DFT results

According to r²SCAN, H2La2SeTe (#187) has a volume of 21.5 A^3/atom.

According to r²SCAN, Se2TeZn3 (#44) (biaxially strained by +3% in the (001) plane) has a volume of 25.2 A^3/atom.

At the LDA level, Ca6HfS6Se2 (#225) shows a volume of 23.4 A^3/atom.

At the PET-OMat-S (machine-learned potential) level, TiW6Ga (Amm2) shows a volume of 16.0 A^3/atom.